1. bare monoclinic HfO2(-111), top Hf atom (originally bonded to 6 O) carrying 1 acnac (the surface has 1 H on its O atoms; acnac = 4-iminopent-2-en-2-olate), 1.31 nm² cell: r2SCAN+rVV10 Bader charge on Hf 2.77 e, sum of the Bader charges of the ligands -0.66 e, outward shift of the Hf atom 0.10 Å, shortest hafnium–surface bond length 2.10 Å, number of remaining Hf–surface bonds 6
2. cuprostibite (Cu2Sb): r2SCAN (remark: not checked against measurements) fraction of the Fermi surface area on open sheets 80 %, relative Fermi surface area of closed hole-like pockets 18 %, closed electron pocket share of the Fermi surface area 2 %
3. hcp Ca (space group P63/mmc), (11-20) top surface, current along [0001], single crystal with fully diffuse surfaces: r2SCAN + a Boltzmann size-effect model (remark: not checked against measurements) line resistivity at 295 K (5 nm CD, aspect ratio 1) 27.1 μΩ-cm, line resistivity at 295 K (10 nm CD, aspect ratio 1) 17.3 μΩ-cm, line resistivity at 295 K (20 nm CD, aspect ratio 1) 12.1 μΩ-cm
4. near-interfacial H_i defect in an a-HfO2/a-InGaZn4O7 stack, 5.8 Å into the amorphous HfO2 from interface 2, bonded to 1 O at charge +1, bonded to 2 Hf at charge -1: HISS (remark: one site in one model; shallow levels aren't counted; its depth differs with its charge) equilibrium charge state over the entire bandgap of amorphous InGaZn4O7 1 e
5. α-quartz SiO2 (space group P3221), interstitial Pt, charge -1, spin 1/2, about C1 symmetry, nucleus: O with 2 Si at 1.61 to 1.64 Å, 3.12 Å from the atom with the most spin: HSE06 (remark: this charge is never the stable one) p-projected spin magnetization within the atom's PAW sphere 0.012 electrons
6. non-crystalline Ga-Zn oxide of metal composition Ga:Zn = 1:5, Zn atom (bonded to 4 O at 1.94 to 2.01 Å), defect-free, quenched sample 1: HSE06 on r2SCAN geometries (remark: such values missed their lab check; a learned potential made the glass) ⁶⁷Zn quadrupolar coupling constant C_Q 21.8 MHz
7. polar Pca2₁ phase of HfO2 with 6.25 cat.% Sr and compensating vacancies on 3.12% of O sites, stress-free, one quasi-random Hf30Sr2O62 cell: r2SCAN+rVV10 (remark: not checked against measurements) calculated band gap (counting any defect levels) 4.1 eV
8. wurtzite GaN with a Sc cation site fraction of 33.3% and every dopant column along c fully occupied, stress-free, Ga32Sc16N48 cell: HSE06 on r2SCAN+rVV10 geometries (remark: this method missed its lab check) calculated band gap (counting any defect levels) 3.8 eV